Calculated properties

Sn-Zn-O in the amorphous phase, cation composition Sn:Zn = 2:1
functional: r2SCAN
remark: a learned potential made the glass; not checked against measurements
Sn coordination number distribution, CN = 5: 21 %
Sn coordination number distribution, CN = 6: 76 %
Sn coordination number distribution, CN = 7: 4 %